Simulation summary

| Formula | Case | Method | Remark | Result |
|---|---|---|---|---|
| the reaction Rh(CH2CHCHCH2)(Cp)* → Rh(cyclo[CCHCHCHCH])(CH2CHCHCH2)* + H* on Rh(100) | - | harmonic transition-state theory on optB88-vdW//rev-vdW-DF2 | the same calculation in rev-vdW-DF2 missed its lab check on barriers; an adsorbate's ring lies on the surface, and has nearly left its metal; it probably has a faster way to split | log10 k<sub>fwd</sub> (s⁻¹) at 200 °C 8.1; log10 k<sub>fwd</sub> (s⁻¹) at 300 °C 8.9; log10 k<sub>fwd</sub> (s⁻¹) at 400 °C 9.5; log10 k<sub>b</sub> (s⁻¹ per site, unit coverages) at 300 °C 1.7 |
| reaction Ru(tmm)(CO)3* → Ru(tmm)(CO)2* + CO* on Ru(10-15) precovered with 8.9 NH per nm² | 1.69 nm² cell, tmm: trimethylenemethane | harmonic transition-state theory on RPBE//rev-vdW-DF2 | may be too fast, as any rise to the separated fragments isn't counted; the reactant is unbound in this method, so this means little | log10 k<sub>fwd</sub> (s⁻¹) at 200 °C 10.6; log10 k<sub>fwd</sub> (s⁻¹) at 300 °C 10.9; log10 k<sub>fwd</sub> (s⁻¹) at 400 °C 11.2 |
| reaction Ir(EtCp)(chd)* + O* → Ir(cyclo[C(CHCH3)CHCHCHCH])(chd)* + OH* on Ir(111) precovered with 7.4 O per nm² | 1.61 nm² cell, chd: 1,3-cyclohexadiene | harmonic transition-state theory on rev-vdW-DF2 | this method missed its lab check on clean surfaces' barriers; includes a transfer of charge that depends on the cell, and is probably overstated; an adsorbed state may be short-lived; may be too fast, as any rise to the separated fragments isn't counted | log10 of the forward rate constant in s⁻¹ at 200 °C, per site at unit coverages 3.9; log10 of the forward rate constant in s⁻¹ at 300 °C, per site at unit coverages 5.5; log10 of the forward rate constant in s⁻¹ at 400 °C, per site at unit coverages 6.6 |
| MoOCl<sub>3</sub>* + Si* → MoOCl<sub>2</sub>* + SiCl* on Mo(110) predosed to 10.7 Si per nm² | A = 1.12 nm² | harmonic transition-state theory on RPBE//rev-vdW-DF2 | the surface itself rearranges; an adsorbed state may be short-lived; may be too fast, as any rise to the separated fragments isn't counted | log10 of the forward rate constant in s⁻¹ at 200 °C, per site at unit coverages 12.6; log10 of the forward rate constant in s⁻¹ at 300 °C, per site at unit coverages 12.6; log10 of the forward rate constant in s⁻¹ at 400 °C, per site at unit coverages 12.6 |
| reaction Ru(tmm)(CO)* → Ru(tmm)* + CO* on Al/Ru-terminated RuAl(110) | tmm: trimethylenemethane | harmonic transition-state theory on rev-vdW-DF2 | this method missed its lab check on barriers | log10 k<sub>fwd</sub> (s⁻¹) at 200 °C 9.9; log10 k<sub>fwd</sub> (s⁻¹) at 300 °C 10.4; log10 k<sub>fwd</sub> (s⁻¹) at 400 °C 10.7; log10 k<sub>b</sub> (s⁻¹ per site, unit coverages) at 300 °C 8.2 |
| reaction Sc(N(CH3)2)3* + H* → Sc(N(CH3)2)2* + HN(CH3)2* on Sc/Si-terminated ScSi(010) (axes c < a < b) | - | harmonic transition-state theory on r²SCAN+rVV10//rev-vdW-DF2 | the same calculation in rev-vdW-DF2 missed its lab check on barriers; the saddle is only one stage's, and another may be higher; DFT didn't follow the whole path | log10 of the forward rate constant in s⁻¹ at 200 °C, per site at unit coverages -7.9; log10 of the forward rate constant in s⁻¹ at 300 °C, per site at unit coverages -4.3; log10 of the forward rate constant in s⁻¹ at 400 °C, per site at unit coverages -1.8; log10 k<sub>b</sub> (s⁻¹ per site, unit coverages) at 300 °C 6.9 |
| the reaction Ni(tmeda)Cl2* + Al* → Ni(tmeda)Cl* + AlCl* on Ni(111) | tmeda: tetramethylethylenediamine | harmonic transition-state theory on RPBE//rev-vdW-DF2 | no saddle was found on the path; further bonds break past the saddle | log10 of the forward rate constant in s⁻¹ at 200 °C, per site at unit coverages 12.0; log10 of the forward rate constant in s⁻¹ at 300 °C, per site at unit coverages 12.3; log10 of the forward rate constant in s⁻¹ at 400 °C, per site at unit coverages 12.5; log10 k<sub>b</sub> (s⁻¹ per site, unit coverages) at 300 °C -5.2 |
| dissociation SiH<sub>4</sub>* → SiH<sub>3</sub>* + H* on the mixed Ni/Si-terminated NiSi(111) surface precovered with 1.9 dmap per nm² | 1.54 nm² cell, dmap: 1-dimethylamino-2-propoxide | harmonic transition-state theory on rev-vdW-DF2 | this method missed its lab check on clean surfaces' barriers; an adsorbed state may be short-lived; the layer has a lower arrangement that the search missed | log10 k<sub>fwd</sub> (s⁻¹) at 200 °C 7.8; log10 k<sub>fwd</sub> (s⁻¹) at 300 °C 8.6; log10 k<sub>fwd</sub> (s⁻¹) at 400 °C 9.2 |